DFT results

formula; system; method; result
product complex of the gas-phase protolysis Rh(CH2CHCH2)3 + HN(CH3)2 → Rh(CH2CHCH2)2(N(CH3)2) + CH3CHCH2; singlet state; ωB97X-D3(BJ); "separation of the hydrogen and carbon atoms between which the reaction forms a bond 1.10 angstrom; Mayer bond order for the hydrogen–carbon bond established in the course of the reaction 0.95"
transition state for the gas-phase addition reaction MoO₂I₂ + HCHO → Mo(HCOO)(OH)I₂; 2-step reaction in the singlet state, step 1; ωB97X-D3(BJ); "d(H–C) for the bond broken by the reaction 1.10 angstrom; H–C Mayer BO (bond cleaved in the reaction) 0.93; separation of the hydrogen and oxygen atoms between which the reaction forms a bond 2.26 angstrom; Mayer bond order for the hydrogen–oxygen bond established in the course of the reaction 0.00; separation of the carbon and oxygen atoms between which the reaction forms a bond 3.21 angstrom; Mayer bond order for the carbon–oxygen bond established in the course of the reaction 0.00"
transition state of the gas-phase protolysis Ir(EtCp)(chd) + HI → Ir(chd)I + EtCpH; "singlet path; EtCpH: 1-ethylcyclopentadiene, chd: 1,3-cyclohexadiene"; ωB97X-D3(BJ); "forming H–C bond length 1.16 angstrom; Mayer bond order between the bond-forming H and C atoms 0.76"
transition state of the gas-phase protolysis Mo(CH2CHCH2)Cp(CO)2 + CH3OH → Mo(CH2CHCH2)(CH3O)(CO)2 + CpH; on the singlet potential energy surface; ωB97X-D3(BJ); "forming H–C bond length 1.29 angstrom; Mayer bond order between the bond-forming H and C atoms 0.60"
the transition state of the gas-phase silylation Rh(C2H4)2Cp + SiH4 → Rh(C2H4)2(SiH3) + CpH; singlet path, step 2 of 2; ωB97X-D3(BJ); "separation of the hydrogen and carbon atoms between which the reaction forms a bond 1.48 angstrom; Mayer bond order for the hydrogen–carbon bond established in the course of the reaction 0.37"
reactant complex of the gas-phase reaction HfCpCl3 + Si(NH2)4 → Hf(NHSi(NH2)3)Cl3 + CpH; "singlet; second reactant: a molecular model of an amino group; surface modeled: silicon nitride"; ωB97X-D3(BJ); "separation of the hydrogen and carbon atoms between which the reaction forms a bond 3.06 angstrom; Mayer bond order for the hydrogen–carbon bond established in the course of the reaction 0.00"
reactant complex of the gas-phase protolysis MoH2Cp2 + HCOOH → MoH2(HCOO)Cp + CpH; singlet state; ωB97X-D3(BJ); "separation of the hydrogen and carbon atoms between which the reaction forms a bond 2.73 angstrom; Mayer bond order for the hydrogen–carbon bond established in the course of the reaction 0.00"
the transition state of the gas-phase protolysis Ir(MeCp)(chd) + N2H4 → Ir(NH2NH)(chd) + MeCpH; "singlet path; MeCpH: 1-methylcyclopentadiene, chd: 1,3-cyclohexadiene"; ωB97X-D3(BJ); "forming H–C bond length 1.41 angstrom; Mayer bond order between the bond-forming H and C atoms 0.52"
the product complex of the gas-phase protolysis Ru(EtCp)2 + N2H4 → Ru(NH2NH)(EtCp) + EtCpH; "singlet; EtCpH: 1-ethylcyclopentadiene"; ωB97X-D3(BJ); "separation of the hydrogen and carbon atoms between which the reaction forms a bond 1.10 angstrom; Mayer bond order for the hydrogen–carbon bond established in the course of the reaction 0.90"
transition state of the gas-phase reaction Ru(C2H5)Cp(CO)2 + HOSiH2OSiH2OH → Ru(OSiH2OSiH2OH)Cp(CO)2 + C2H6; "singlet path, step 1 of 2; second reactant: a molecular model of a pair of neighbouring silanols; surface modeled: silica"; ωB97X-D3(BJ); "separation of the hydrogen and carbon atoms between which the reaction forms a bond 1.29 angstrom; Mayer bond order for the hydrogen–carbon bond established in the course of the reaction 0.49"
the gas-phase reaction CoCp2 + Si(NH2)4 → Co(NHSi(NH2)3)Cp + CpH; "second reactant: a molecular model of an amino group; surface modeled: silicon nitride"; ωB97X-D3(BJ); "new H–C bond length in the second product 1.11 angstrom; Mayer bond index for the H-C bond formed in the second product 0.92"
the gas-phase protolysis Ru(dmpd)2 + HCl → Ru(dmpd)Cl + Hdmpd; Hdmpd: 2,4-dimethyl-1,3-pentadiene, dmpd: 2,4-dimethylpentadienyl; ωB97X-D3(BJ); "new H–C bond length in the second product 1.10 angstrom; Mayer bond index for the H-C bond formed in the second product 0.96"